Relaxed structures from a DFT study of Hg on Zn's site at the threading screw (c-type) dislocation in ZnO (P63mc)

They can include metastable forms and reference structures, such as a clean host or a free molecule. Learned potentials proposed many of the starting structures, and made any amorphous part.

The defect in the dipole's cell (HgO336Zn335, charge +1, net moment 1 μB), relaxed in r2SCAN:
672
Lattice="17.7143 -19.567 2.6031 20.9673 19.567 -2.603 0 0 10.4225" pbc="T T T"
O 27.647 12.126 -1.488
O 18.027 12.134 -1.355
O 24.441 12.139 -1.287
O 16.392 14.936 -1.294
O 21.223 12.142 -1.241
O 19.588 14.979 -1.103
O 22.825 14.96 -1.075
Zn 14.755 10.243 -1.036
Zn 27.7 10.246 -0.917
Zn 16.396 7.483 -0.845
Zn 26.078 7.452 -0.792
Zn 18 10.251 -0.77
Zn 16.36 13.015 -0.806
O 21.18 17.768 -0.791
Zn 19.608 7.446 -0.667
Zn 21.225 10.255 -0.664
Zn 24.463 10.255 -0.714
Zn 26.089 13.046 -0.698
Zn 17.987 4.655 -0.584
Zn 24.461 4.661 -0.566
Zn 22.844 7.455 -0.649
Zn 19.601 13.062 -0.608
Zn 22.843 13.05 -0.576
Zn 21.223 4.659 -0.493
Zn 17.944 15.852 -0.46
Zn 21.211 15.838 -0.362
Zn 19.611 1.881 -0.248
Zn 22.838 1.878 -0.247
O 35.673 1.887 -0.231
O 5.137 4.654 -0.099
Zn 1.891 0.898 0.122
Zn 5.122 0.889 0.11
O 8.309 4.777 0.095
Zn 14.579 -0.886 0.177
Zn 27.466 -0.812 0.153
Zn 8.319 0.845 0.197
Zn 37.341 0.893 0.181
O 32.426 1.907 0.183
O 9.77 2.129 0.179
O 34.098 4.687 0.233
Zn 34.124 0.853 0.355
O 9.998 7.465 0.433
Zn 16.335 -3.662 0.512
Zn 6.737 3.664 0.511
Zn 26.016 -3.673 0.58
O 11.651 4.65 0.611
O 11.602 10.271 0.595
Zn 30.628 -1.477 0.726
O 30.836 4.646 0.69
O 30.916 -4.645 0.781
Zn 11.541 1.543 0.756
O 13.218 7.471 0.801
Zn 13.121 -3.584 0.854
Zn 9.833 3.923 0.934
Zn 8.288 6.58 0.868
O 29.248 7.451 0.902
O 14.818 10.269 0.945
Zn 27.587 -6.589 0.995
O 29.239 1.823 1.046
Zn 32.569 3.765 0.986
O 8.274 -4.613 1.092
Zn 29.096 -3.935 1.096
O 13.446 1.997 1.08
O 14.837 4.699 1.14
O 16.431 7.469 1.133
O 27.633 10.245 1.062
Zn 11.563 -6.494 1.241
O 9.952 -1.712 1.207
Zn 31.023 1.215 1.242
O 27.623 4.649 1.152
Zn 11.543 6.526 1.23
O 26.026 7.45 1.187
O 18.025 10.282 1.207
O 16.41 13.103 1.17
O 32.417 -1.862 1.323
Zn 30.921 6.517 1.339
O 19.615 7.441 1.312
O 22.821 7.453 1.331
O 21.22 10.277 1.314
O 24.428 10.278 1.265
O 26.036 13.092 1.284
Zn 9.952 -9.318 1.379
Zn 30.85 -6.534 1.387
O 5.091 -4.612 1.415
O 17.995 4.61 1.396
O 24.424 4.636 1.416
Zn 13.14 9.337 1.409
O 19.617 13.11 1.37
O 22.823 13.093 1.402
Zn 9.968 -3.688 1.509
O 21.213 4.62 1.488
Zn 29.305 9.322 1.533
O 17.993 15.932 1.516
Zn 8.348 -6.508 1.614
O 6.703 -1.811 1.588
O 26.052 1.857 1.601
Zn 29.304 3.745 1.557
Zn 14.751 12.114 1.602
O 21.209 15.9 1.615
O 16.354 1.769 1.658
O 19.592 1.805 1.734
O 22.836 1.809 1.735
Zn 13.151 3.828 1.659
Zn 27.689 6.544 1.698
Zn 14.757 6.586 1.664
Zn 16.375 9.34 1.727
Zn 32.404 -3.783 1.782
O 3.478 -1.808 1.761
O 35.582 -1.757 1.801
Zn 26.061 9.321 1.801
Zn 27.664 12.085 1.751
Zn 17.977 6.515 1.907
Zn 24.448 6.534 1.941
Zn 19.601 9.319 1.904
Zn 22.833 9.329 1.932
Zn 17.986 12.13 1.874
Zn 24.451 12.127 1.945
Zn 16.346 14.919 1.895
Zn 6.755 -3.741 2.011
Zn 16.337 3.721 1.993
Zn 26.069 3.772 2.027
Zn 21.215 6.523 2.004
Zn 21.212 12.126 1.99
O 17.912 -0.994 2.073
O 21.177 -0.981 2.059
O 24.416 -0.987 2.095
O 27.47 -0.854 2.082
O 1.88 0.975 2.103
O 5.139 0.981 2.097
Zn 19.58 14.926 2.131
Zn 3.5 -3.734 2.19
O 14.551 -1.05 2.21
O 8.363 1.012 2.198
Zn 27.705 1.031 2.219
O 37.307 0.982 2.162
Zn 19.585 3.731 2.168
Zn 22.832 3.732 2.172
Zn 22.828 14.914 2.155
Zn 8.256 -0.924 2.281
Zn 11.054 -0.636 2.262
Zn 14.634 0.957 2.281
O 34.029 1.019 2.346
O 19.571 -3.757 2.357
O 22.827 -3.759 2.384
Zn 17.962 0.945 2.444
Zn 24.474 0.953 2.428
Zn 21.191 17.698 2.426
O 19.602 -14.912 2.454
O 16.317 -3.756 2.491
Zn 1.863 -0.955 2.515
Zn 5.115 -0.96 2.454
Zn 33.851 -0.97 2.466
Zn 37.258 -0.959 2.534
Zn 21.212 0.949 2.468
O 6.761 3.755 2.501
O 16.35 -14.907 2.557
O 17.979 -12.126 2.64
O 21.222 -12.118 2.61
O 19.595 -9.325 2.641
O 17.966 -6.53 2.605
O 21.206 -6.531 2.556
O 26.094 -3.734 2.573
O 24.435 -12.074 2.733
O 22.828 -9.305 2.682
O 24.461 -6.528 2.671
O 11.55 1.122 2.702
O 14.742 -12.102 2.822
O 16.36 -9.334 2.754
O 14.723 -6.573 2.81
O 13.073 -3.798 2.841
Zn 16.281 -1.808 2.841
Zn 19.549 -1.832 2.787
Zn 22.79 -1.833 2.807
O 31.115 -0.07 2.768
Zn 3.513 1.825 2.823
O 8.356 6.572 2.844
O 26.081 -9.319 2.883
Zn 26.027 -1.791 2.947
Zn 6.728 1.825 2.923
O 9.957 3.851 2.886
Zn 18 -15.88 3.038
Zn 21.224 -15.888 3.008
O 13.107 -9.32 3.018
O 27.688 -6.523 2.973
Zn 35.737 1.811 2.985
O 32.488 3.805 2.969
O 9.996 9.328 3.038
O 11.488 -12.117 3.135
Zn 17.967 -4.622 3.113
Zn 21.191 -4.627 3.058
O 29.346 -3.863 3.052
Zn 5.115 4.636 3.121
Zn 14.789 -15.885 3.222
Zn 19.612 -13.08 3.194
Zn 22.823 -13.082 3.241
Zn 19.596 -7.442 3.227
O 11.489 -6.509 3.221
Zn 24.425 -4.619 3.152
Zn 9.826 1.921 3.227
O 11.605 6.501 3.212
Zn 16.391 -13.072 3.301
Zn 18.002 -10.268 3.305
Zn 21.211 -10.26 3.271
Zn 16.394 -7.454 3.347
Zn 22.809 -7.425 3.264
Zn 14.77 -4.672 3.311
Hg 29.372 -1.607 3.276
O 30.856 6.497 3.322
Zn 24.409 -10.227 3.399
O 9.887 -9.313 3.358
O 30.948 -6.502 3.369
Zn 13.186 -1.935 3.404
O 30.835 1.277 3.404
Zn 8.262 4.685 3.401
Zn 34.194 4.691 3.446
O 13.209 9.299 3.389
Zn 14.782 -10.241 3.49
Zn 26.015 -7.444 3.471
Zn 27.594 -4.629 3.509
O 9.76 -3.839 3.478
Zn 32.723 1.947 3.473
O 29.249 9.304 3.514
Zn 13.182 -13.03 3.554
Zn 13.167 -7.446 3.644
O 8.248 -6.548 3.595
O 13.147 3.588 3.627
O 29.219 3.713 3.555
O 14.793 6.462 3.638
O 14.832 12.107 3.577
Zn 27.646 -10.236 3.664
O 27.636 6.506 3.68
Zn 9.931 7.454 3.651
O 16.419 9.286 3.703
O 27.631 12.104 3.73
Zn 11.559 -10.253 3.795
Zn 29.246 -7.426 3.794
Zn 11.541 -4.62 3.813
O 32.511 -3.579 3.776
O 26.032 9.306 3.779
Zn 11.542 10.264 3.829
O 18.036 12.112 3.849
Zn 11.482 4.644 3.864
Zn 30.936 4.634 3.915
O 18.009 6.463 3.885
O 24.436 6.471 3.921
O 19.629 9.29 3.881
O 22.834 9.303 3.91
O 24.442 12.139 3.924
O 16.451 14.935 3.87
Zn 9.95 -7.452 4.01
Zn 30.85 -4.669 4.035
O 6.674 -3.648 4.001
O 11.338 -1.381 3.969
O 16.378 3.645 3.97
O 26.05 3.636 4.013
O 21.226 6.477 3.981
Zn 13.127 7.441 4.049
O 21.231 12.129 3.969
O 19.601 3.672 4.146
Zn 29.311 7.444 4.129
O 19.619 14.954 4.112
O 22.841 14.955 4.135
O 3.459 -3.672 4.17
O 22.827 3.667 4.151
Zn 14.756 10.232 4.182
Zn 9.549 -2.144 4.349
O 8.171 -0.792 4.261
O 27.632 0.743 4.267
O 14.622 0.837 4.28
Zn 12.787 1.729 4.342
Zn 29.106 1.946 4.316
Zn 14.695 4.61 4.333
Zn 27.688 10.228 4.304
Zn 8.27 -4.763 4.375
O 5.051 -0.878 4.433
O 17.945 0.888 4.421
O 21.204 0.889 4.447
O 24.44 0.865 4.413
Zn 27.671 4.686 4.381
Zn 16.357 7.426 4.363
Zn 26.064 7.453 4.423
Zn 17.988 10.229 4.435
Zn 16.38 13.025 4.386
O 21.224 17.762 4.41
O 1.838 -0.888 4.494
O 37.277 -0.874 4.514
O 33.975 -0.834 4.473
Zn 19.594 7.432 4.541
Zn 21.22 10.242 4.547
Zn 24.456 10.255 4.498
Zn 26.085 13.054 4.515
Zn 5.1 -4.652 4.64
Zn 17.947 4.634 4.629
Zn 24.459 4.639 4.648
Zn 22.838 7.444 4.563
Zn 19.605 13.04 4.603
Zn 22.843 13.047 4.636
Zn 21.21 4.647 4.716
Zn 17.982 15.833 4.749
Zn 32.423 -1.968 4.847
O 16.349 -1.877 4.829
O 19.599 -1.877 4.767
O 22.874 -1.882 4.788
Zn 26.085 1.828 4.847
O 3.52 1.873 4.804
Zn 16.25 1.853 4.788
Zn 21.23 15.835 4.844
Zn 6.672 -1.871 4.911
O 26.226 -1.866 4.939
O 6.818 1.862 4.907
O 17.979 -15.817 5.017
O 21.227 -15.819 4.988
O 21.227 -4.649 5.039
Zn 3.464 -1.878 4.997
Zn 35.634 -1.852 4.956
Zn 19.566 1.869 4.952
Zn 22.831 1.863 4.958
O 35.654 1.875 4.972
O 17.965 -4.649 5.092
O 24.51 -4.643 5.137
O 5.159 4.642 5.104
O 14.735 -15.819 5.201
O 19.607 -13.036 5.173
O 22.846 -13.026 5.221
O 19.599 -7.441 5.206
O 22.853 -7.426 5.243
O 10.145 1.881 5.158
O 16.358 -13.032 5.28
O 17.99 -10.254 5.283
O 21.225 -10.233 5.25
O 16.38 -7.482 5.324
O 14.786 -4.771 5.29
Zn 17.98 -0.891 5.294
Zn 21.228 -0.905 5.284
Zn 24.506 -0.906 5.302
Zn 1.895 0.902 5.333
Zn 5.155 0.892 5.325
O 24.465 -10.213 5.376
O 26.112 -7.424 5.447
O 13.322 -2.122 5.377
Zn 14.78 -0.846 5.395
Zn 8.494 0.884 5.403
Zn 37.33 0.896 5.399
O 32.512 2.035 5.438
O 8.414 4.652 5.37
O 34.123 4.733 5.425
Zn 17.99 -17.739 5.458
O 13.128 -12.999 5.53
O 14.736 -10.228 5.469
O 27.82 -4.596 5.485
Zn 27.92 -0.984 5.479
O 13.098 -7.455 5.627
Zn 19.601 -3.677 5.589
Zn 22.845 -3.686 5.609
Zn 34.106 0.844 5.585
O 10.009 7.446 5.63
Zn 19.616 -14.936 5.686
Zn 16.364 -3.662 5.703
Zn 6.752 3.661 5.741
Zn 16.402 -14.932 5.79
Zn 21.217 -12.113 5.841
O 11.496 -10.257 5.776
O 29.348 -7.442 5.774
Zn 17.997 -6.477 5.832
Zn 21.214 -6.477 5.789
O 11.441 -4.643 5.811
Zn 26.09 -3.672 5.788
O 29.848 -1.672 5.793
O 11.638 4.645 5.836
O 11.602 10.246 5.807
Zn 18.011 -12.128 5.874
Zn 19.609 -9.296 5.874
Zn 22.817 -9.28 5.917
Zn 24.445 -6.471 5.905
O 30.824 4.635 5.912
Zn 24.409 -12.087 5.978
Zn 16.41 -9.325 5.992
O 9.876 -7.461 5.992
O 31.029 -4.647 6.007
Zn 11.549 -1.534 5.959
O 13.206 7.444 6.024
Zn 14.804 -12.099 6.053
Zn 26.047 -9.289 6.11
Zn 14.811 -6.572 6.063
Zn 13.262 -3.917 6.13
Zn 9.964 3.586 6.077
Zn 8.338 6.493 6.062
O 29.242 7.465 6.111
Zn 13.167 -9.319 6.248
Zn 27.679 -6.464 6.174
Zn 29.365 -3.598 6.246
O 14.814 10.251 6.158
O 9.641 -1.992 6.292
Zn 30.915 1.625 6.314
O 29.049 1.954 6.291
Zn 32.62 3.873 6.262
O 14.814 4.615 6.305
O 16.414 7.439 6.338
O 27.649 10.286 6.283
Zn 11.566 -12.123 6.369
Zn 11.552 -6.518 6.424
O 8.255 -4.693 6.35
O 13.138 1.717 6.41
O 27.582 4.698 6.361
O 26.019 7.479 6.401
O 18.032 10.242 6.412
O 16.45 13.023 6.363
Zn 11.528 6.495 6.466
Zn 30.914 6.53 6.542
O 19.62 7.432 6.52
O 22.828 7.449 6.542
O 21.229 10.27 6.526
O 24.433 10.289 6.476
O 26.055 13.108 6.495
Zn 9.954 -9.328 6.589
Zn 30.867 -6.519 6.623
O 5.095 -4.605 6.62
O 17.994 4.616 6.612
O 24.43 4.622 6.628
Zn 13.141 9.314 6.619
O 19.63 13.09 6.584
O 22.837 13.094 6.615
Zn 13.121 3.693 6.722
O 21.218 4.619 6.696
Zn 29.311 9.337 6.746
O 18.021 15.911 6.738
O 32.585 -1.774 6.776
O 16.38 1.812 6.785
O 26.055 1.782 6.835
Zn 14.745 6.509 6.837
Zn 14.754 12.107 6.792
O 21.235 15.896 6.823
Zn 8.337 -6.581 6.864
Zn 9.944 -3.822 6.866
O 6.736 -1.766 6.884
O 35.723 -1.792 6.948
O 19.595 1.811 6.934
O 22.833 1.807 6.942
Zn 29.246 3.85 6.854
Zn 27.676 6.582 6.928
Zn 16.37 9.312 6.927
Zn 32.489 -3.78 7.015
O 3.498 -1.803 6.979
Zn 26.073 9.351 7.014
Zn 17.976 6.52 7.115
Zn 24.456 6.526 7.147
Zn 19.615 9.305 7.116
Zn 22.846 9.326 7.141
Zn 18.016 12.078 7.089
Zn 6.757 -3.719 7.212
Zn 16.336 3.741 7.214
Zn 26.071 3.725 7.216
Zn 21.221 6.52 7.213
Zn 21.232 12.119 7.202
Zn 24.472 12.139 7.155
Zn 16.442 14.799 7.154
O 17.949 -0.983 7.281
O 21.205 -0.98 7.265
O 24.452 -0.995 7.28
Zn 30.931 -0.873 7.338
O 1.895 0.98 7.315
O 5.168 0.994 7.309
Zn 19.619 14.907 7.337
O 17.962 -17.688 7.44
Zn 3.51 -3.731 7.408
O 14.73 -1.011 7.395
Zn 27.676 0.895 7.45
O 8.529 1.049 7.438
O 37.315 0.985 7.381
Zn 19.588 3.734 7.371
Zn 22.833 3.73 7.382
Zn 22.858 14.915 7.366
O 27.751 -1.097 7.488
Zn 8.462 -0.958 7.505
Zn 12.027 0.649 7.466
Zn 14.828 0.927 7.482
O 19.589 -3.753 7.569
O 22.839 -3.768 7.588
Zn 17.969 0.957 7.639
O 34.068 1.023 7.563
Zn 21.249 17.686 7.65
O 19.609 -14.917 7.665
O 16.337 -3.755 7.693
Zn 1.889 -0.95 7.731
Zn 5.133 -0.945 7.68
Zn 34.156 -0.932 7.7
Zn 21.206 0.949 7.675
Zn 24.444 0.941 7.656
O 6.772 3.753 7.72
O 16.353 -14.909 7.769
O 21.231 -12.13 7.82
O 17.974 -6.535 7.812
O 21.213 -6.539 7.767
O 26.08 -3.805 7.761
Zn 37.335 -0.956 7.757
O 17.984 -12.129 7.852
O 19.6 -9.331 7.852
O 22.837 -9.331 7.894
O 24.455 -6.551 7.882
O 11.543 -1.114 7.899
O 14.755 -12.086 8.031
O 24.469 -12.128 7.952
O 16.368 -9.331 7.969
O 14.744 -6.564 8.04
Zn 19.579 -1.828 8
Zn 22.812 -1.841 8.006
Zn 3.535 1.833 8.028
O 8.366 6.571 8.037
O 26.079 -9.351 8.085
O 27.689 -6.595 8.145
O 13.137 -3.848 8.082
Zn 26.01 -1.863 8.082
Zn 16.366 -1.824 8.115
O 30.844 1.025 8.135
Zn 6.804 1.807 8.072
O 10.015 3.799 8.065
Zn 18.003 -15.88 8.25
Zn 21.235 -15.888 8.217
O 13.109 -9.314 8.228
O 29.31 -3.867 8.218
Zn 35.749 1.84 8.208
O 32.489 3.744 8.221
O 9.983 9.314 8.25
Zn 17.988 -4.628 8.314
Zn 21.204 -4.633 8.269
Zn 5.125 4.622 8.344
Zn 14.785 -15.89 8.419
Zn 19.616 -13.084 8.407
O 11.491 -12.109 8.352
Zn 19.602 -7.448 8.439
O 11.489 -6.493 8.407
Zn 24.414 -4.646 8.385
Zn 13.267 -1.916 8.419
O 11.602 6.509 8.447
Zn 16.393 -13.073 8.512
Zn 22.832 -13.095 8.455
Zn 18.007 -10.272 8.521
Zn 21.214 -10.271 8.483
Zn 22.809 -7.449 8.476
Zn 8.32 4.672 8.537
O 30.856 6.486 8.521
Zn 24.42 -10.27 8.603
O 9.89 -9.29 8.57
Zn 16.412 -7.458 8.574
O 30.926 -6.519 8.599
Zn 14.835 -4.676 8.596
Zn 32.577 1.806 8.613
Zn 9.898 1.936 8.625
O 13.209 9.312 8.599
Zn 14.787 -10.23 8.707
Zn 26.012 -7.476 8.664
Zn 27.589 -4.713 8.656
Zn 29.052 -2.017 8.716
O 13.324 3.84 8.692
Zn 34.187 4.659 8.681
O 29.253 9.3 8.724
Zn 13.199 -12.999 8.777
Zn 13.167 -7.437 8.845
O 8.302 -6.454 8.839
O 9.947 -3.58 8.835
O 29.248 3.654 8.818
O 14.843 6.551 8.818
O 14.821 12.118 8.774
Zn 27.644 -10.262 8.87
O 27.65 6.486 8.904
Zn 9.924 7.443 8.872
O 16.432 9.327 8.906
Zn 11.558 -10.241 9.01
Zn 29.238 -7.454 9.016
O 32.622 -3.843 8.963
Zn 11.547 4.622 9.035
O 26.042 9.31 8.991
Zn 11.532 10.241 9.038
Zn 11.613 -4.635 9.065
Zn 30.947 4.624 9.129
O 18.023 6.48 9.096
O 24.439 6.488 9.126
O 19.632 9.303 9.095
O 22.836 9.313 9.12
Zn 9.969 -7.433 9.242
Zn 30.832 -4.653 9.219
O 6.714 -3.642 9.19
O 30.939 -1.416 9.201
O 11.744 1.374 9.183
O 16.412 3.65 9.203
O 26.042 3.671 9.197
O 21.234 6.486 9.192
Zn 13.142 7.451 9.241
Zn 29.32 7.44 9.345
O 3.492 -3.672 9.386
O 27.651 0.835 9.442
Zn 29.383 1.773 9.409
O 19.623 3.676 9.351
O 22.834 3.676 9.361
Zn 8.402 -4.603 9.542
O 8.477 -0.839 9.504
O 14.906 0.791 9.463
Zn 6.741 -7.424 9.561
Zn 10.326 -1.722 9.56
O 18.023 0.877 9.619
O 24.447 0.876 9.636
Zn 13.531 2.144 9.558
Zn 27.7 4.647 9.594
Zn 14.818 4.762 9.588
Zn 32.714 -2.081 9.727
O 1.888 -0.896 9.711
O 5.147 -0.889 9.657
O 37.337 -0.887 9.739
O 34.177 -0.829 9.689
O 21.225 0.888 9.654
Zn 5.151 -4.634 9.854
Zn 6.849 -1.852 10.013
O 19.54 -1.88 9.981
O 22.781 -1.893 9.985
O 25.965 -1.932 10.05
O 3.504 1.876 10.009
Zn 26.084 1.894 10.037
O 16.253 -1.865 10.099
O 6.746 1.877 10.061
Zn 16.409 1.872 10.107
O 17.981 -15.81 10.229
O 21.232 -15.813 10.196
O 21.185 -4.656 10.248
Zn 3.535 -1.874 10.201
Zn 35.74 -1.899 10.248
O 17.924 -4.646 10.297
O 14.738 -15.805 10.399
O 19.598 -13.031 10.385
O 22.837 -13.041 10.433
O 19.572 -7.441 10.418
O 24.437 -4.669 10.363
O 12.923 -1.883 10.35
O 16.353 -13.026 10.491
O 17.968 -10.239 10.498
O 21.207 -10.24 10.461
O 16.332 -7.443 10.549
O 22.818 -7.444 10.453
Zn 17.918 -0.892 10.512
Zn 21.163 -0.9 10.5
Zn 24.372 -0.896 10.537
O 24.437 -10.243 10.579
O 26.041 -7.499 10.644
O 27.604 -4.788 10.635
O 14.669 -4.652 10.566
Zn 18.003 -17.731 10.665
O 14.724 -10.23 10.684
O 28.926 -2.15 10.69
O 13.121 -13.024 10.752
O 13.08 -7.449 10.824
Zn 19.566 -3.68 10.8
Zn 22.796 -3.686 10.825
Zn 19.62 -14.932 10.897
Zn 16.403 -14.924 10.999
O 11.493 -10.257 10.988
O 29.309 -7.46 11.001
Zn 17.975 -6.472 11.05
Zn 21.191 -6.482 11
O 11.446 -4.645 11.037
Zn 18.003 -12.117 11.084
Zn 21.214 -12.119 11.053
Zn 19.596 -9.295 11.086
Zn 22.804 -9.295 11.126
Zn 24.413 -6.495 11.112
Zn 24.41 -12.117 11.178
Zn 16.386 -9.298 11.202
O 9.885 -7.448 11.218
Zn 14.795 -12.102 11.268
Zn 26.015 -9.344 11.325
Zn 14.752 -6.49 11.259
Zn 13.161 -9.305 11.46
Zn 11.562 -12.125 11.577
O 17.968 -17.686 12.646
